First-principles data

K2NaSbS4 (space group I-42m) was studied in PBE+D4 (remark: doubtful: the cell and its end members may not have kept one structure), where its ΔE_mix vs. I-43m Na3SbS4 and I-43m K3SbS4 equals -5.973 meV per atom.